First-principles data

crystal & case & method & remark & shortest Co-C distance to the leaving ligand in the reactant [Å] & longest Co-C distance to the leaving ligand in the reactant [Å] & total Wiberg-Mayer bond order to the leaving ligand & Bader charge on the leaving ligand in the reactant [e] & electronic dissociation energy to unrelaxed fragments [kJ/mol] \\
\hline
the gas-phase reaction Co(acac)(C4H6) → Co(acac) + butadiene & C4H6: butadiene, acac: acetylacetonato & PBE0-D3(BJ) & a ground state's spin is unsure & 2.070 & 2.147 & 1.28 & -0.34 & 292 \\
the gas-phase reaction CoCp(vtms)(CO) → CoCp(CO) + SiMe3(vinyl) & vtms: vinyltrimethylsilane & PBE0-D3(BJ) & - & 1.993 & 2.014 & 1.00 & -0.19 & 170 \\